With transition-state theory on optB88-vdW//r2SCAN+rVV10 (no better than guessing on published processes), we obtain for the initial uptake of tetrakis(dimethylamido)hafnium after the inhibitor 3-hexyne (100 Pa; a full layer wherever it stays) on bare C54-TiSi2(001) versus amorphous HfO2 with 6.7 OH per nm² (precursor at 10 Pa) (remark: r2SCAN+rVV10 missed its lab check on sticking probabilities; first steps on ideal surfaces, not a film's selectivity; one patch of a glass that a learned potential made; the slab has a lower form; this approach missed its lab check on selectivity; uptake on TiSi2(001) is rough) a lg of the uptake rate on TiSi2(001) relative to that on HfO2, at 150 °C of -21.2, a lg of the uptake rate on TiSi2(001) relative to that on HfO2, at 250 °C of -19.2 and a lg of the uptake rate on TiSi2(001) relative to that on HfO2, at 350 °C of -17.9.